SrTe$_{3}$O$_{8}$(110) (P4$_{2}$/m, #84) / DFT (r2SCAN) / surface energy γ 0.63 J/m²
Ba2AgTeO6 (I4/m), (100) surface / DFT (r2SCAN) / surface energy γ 0.96 J/m²
SrNiGe$_{2}$(100) (Cmcm, #63), spin polarisation off / DFT (r2SCAN) / surface energy γ 0.99 J/m²
PbSe(100) (Pm$\bar{3}$m, #221) / r²SCAN+rVV10 (remark: perhaps lowered by a distortion) / surface energy γ 0.24 J/m²